Simulation summary

HSE06 run on hexagonal La2O3 (P-3m1), point defect Fe_La, net spin 5 μB at charge 0 and 4 μB at charge -1 (remark: the carrier changes its orbital on the way; one vibration describes it poorly; the host also self-traps holes; such barriers missed their lab check, and real ones can be far lower) finished: classical activation energy for hole capture at charge -1, from the CC diagram = 0.87 eV, Marcus hole-capture barrier, q = -1 = 0.38 eV